1. bare Co(0001), Si atom (in Cl2Si; bonded to 2 Cl, and to 3 Co of the surface) of reacted Si2Cl6 (split into Cl3Si2 (on Co) and 3 × Cl (on Co)), coverage 1.19 per nm²: RPBE ΔSCF on r2SCAN+rVV10 geometries (remark: its lab check passed, but had no case like this; other products may be lower) binding energy of the Si 2p3/2 photoemission line (zero at the Fermi level, calibrated using one measured line) 100.66 eV
2. bare Pnma-NiSi(010) (shortest cell edge along b), surface Si atom (bonded to 4 Ni and Si, and to Cl of the adsorbate; 0.1 Å above the adsorbate-free surface's top heavy atom) beside reacted SiMe3Cl (split into C3H9Si (on Si) and Cl (on Si)), surface coverage 0.89 nm⁻²: r2SCAN ΔSCF on r2SCAN+rVV10 geometries (remark: its lab check passed, but had no case like this; the thin slab distorts; the surface is metastable, as it has a lower form; other products may be lower) binding energy of the Si 2p3/2 photoemission line (zero at the Fermi level, calibrated using one measured line) 99.86 eV, Si 2p3/2 chemical shift referenced to the substrate's own Si 2p3/2 line 0.29 eV, initial-state component of the Si 2p3/2 binding energy shift with respect to the substrate line 0.20 eV, final-state relaxation term in BE(Si 2p3/2) − BE(substrate Si 2p3/2) 0.09 eV
3. Ru(0001), with a quarter layer of O in hcp hollows (2×2), Si atom (in C2H6NSi; bonded to N, and to 3 Ru of the surface) of reacted SiH3(NMe2) (split into C2H7NSi (on Ru) and 2 × H (on Ru)), coverage 0.99 per nm²: r2SCAN ΔSCF on r2SCAN+rVV10 geometries (remark: its lab check passed, but had no case like this; other products may be lower) binding energy of the Si 2p3/2 photoemission line (zero at the Fermi level, calibrated using one measured line) 99.78 eV
4. bare CoSi2(111) slab whose topmost trilayer is Si–Co–Si, surface Si atom (bonded to H, 3 Co and 3 Si, and to Si of the adsorbate; 0.1 Å below the adsorbate-free surface's top heavy atom) beside reacted SiHCl3 (split into Cl2Si (on Co and Si), H (on Si) and Cl (on Co and Si)), surface coverage 0.91 nm⁻²: r2SCAN ΔSCF on r2SCAN+rVV10 geometries (remark: its lab check passed, but had no case like this; other products may be lower) binding energy of the Si 2p3/2 photoemission line (zero at the Fermi level, calibrated using one measured line) 99.44 eV, Si 2p3/2 chemical shift referenced to the substrate's own Si 2p3/2 line 0.05 eV, initial-state component of the Si 2p3/2 binding energy shift with respect to the substrate line -0.01 eV, final-state relaxation term in BE(Si 2p3/2) − BE(substrate Si 2p3/2) 0.06 eV
5. (OH + H)/Si(100)-(2×1) (one pair per dimer, all OH on one side of the row), surface Si atom (bonded to O and 2 Si, and to O of the adsorbate; 1.5 Å below the adsorbate-free surface's top heavy atom) beside reacted CO2 (inserted into a surface Si-Si bond), surface coverage 0.85 nm⁻²: HSE06 ΔSCF on r2SCAN+rVV10 geometries (remark: other products may be lower) Si 2p3/2 BE (vs. E_vac of the adsorbate-free surface, one-point calibration to experiment) 105.46 eV, Si 2p3/2 chemical shift referenced to the substrate's own Si 2p3/2 line 1.78 eV
6. amorphous Si3N4 (NH2: 4.3 nm⁻², NH: 4.3 nm⁻²), surface Si atom (bonded to 3 N, and to N of the adsorbate; 1.3 Å below the adsorbate-free surface's top heavy atom) beside intact adsorbed Mo(NMe2)4, surface coverage 0.86 nm⁻²: PBEsol ΔSCF on r2SCAN+rVV10 geometries (remark: its lab check passed, but had no case like this; one small patch, and a learned potential made the glass; the surface is metastable, as it has a lower form; partly dissociated, with a bond stretched by over 18%; a bond of the surface opens) Si 2p3/2 BE (vs. E_vac of the adsorbate-free surface, one-point calibration to experiment) 105.81 eV, Si 2p3/2 chemical shift referenced to the substrate's own Si 2p3/2 line 0.70 eV
7. Si0.5Ge0.5(100)-(2×1), with one Cl on each dimer atom, surface Si atom (bonded to Cl and 3 Ge; 2.0 Å below the surface's top heavy atom): HSE06 ΔSCF on r2SCAN+rVV10 geometries (remark: one random arrangement of the alloy) Si 2p3/2 CEBE (vs. vacuum, calibrated to one measured line) 106.24 eV, Si 2p3/2 chemical shift referenced to the substrate's own Si 2p3/2 line 0.80 eV
8. clean α-Al2O3(0001), Si atom (bonded to H and 3 Cl, and to O of the surface) of intact adsorbed SiHCl3, surface coverage 0.73 nm⁻²: r2SCAN ΔSCF on r2SCAN+rVV10 geometries (remark: its lab check passed, but had no case like this; at best metastable, as a reacted form is lower; a bond of the surface opens) Si 2p3/2 BE (vs. E_vac of the adsorbate-free surface, one-point calibration to experiment) 108.79 eV
9. amorphous SiO2 with 4.1 OH per nm², Si atom (in a molecule with no bond to the surface; bonded to 2 H and 2 N) of intact adsorbed SiH2(NHtBu)2, coverage 0.69 per nm²: HSE06 ΔSCF on r2SCAN+rVV10 geometries (remark: its lab check passed, but had no case like this; one small patch, and a learned potential made the glass; the surface is metastable, as it has a lower form) Si 2p3/2 BE (vs. E_vac of the adsorbate-free surface, one-point calibration to experiment) 106.45 eV, Si 2p3/2 chemical shift referenced to the substrate's own Si 2p3/2 line -2.46 eV
10. HfO2(-111) (monoclinic, hydroxylated, 2.3 terminal OH nm⁻² + 2.3 bridging OH nm⁻²), Si atom (bonded to 2 H and Si, and to O of the surface) of intact adsorbed Si2H6, surface coverage 0.76 nm⁻²: HSE06 ΔSCF on r2SCAN+rVV10 geometries (remark: its lab check passed, but had no case like this) Si 2p3/2 BE (vs. E_vac of the adsorbate-free surface, one-point calibration to experiment) 105.82 eV
11. bare (111)-oriented iridium surface, Si atom (in H3NSi3; bonded to H and N, and to 2 Ir of the surface; one of 2 alike) of reacted trisilylamine (split into H3NSi3 (on Ir) and 6 × H (on Ir)), surface coverage 0.98 nm⁻²: PBEsol ΔSCF on r2SCAN+rVV10 geometries (remark: its lab check passed, but had no case like this; other products may be lower) binding energy of the Si 2p3/2 photoemission line (zero at the Fermi level, calibrated using one measured line) 100.24 eV
12. bare (100) face of TiN, Si atom (bonded to C and 3 Cl, and to N of the surface) of intact adsorbed Si(nPr)Cl3, surface coverage 0.86 nm⁻²: r2SCAN ΔSCF on r2SCAN+rVV10 geometries (remark: its lab check passed, but had no case like this; at best metastable, as a reacted form is lower; a bond of the surface opens) binding energy of the Si 2p3/2 photoemission line (zero at the Fermi level, calibrated using one measured line) 102.51 eV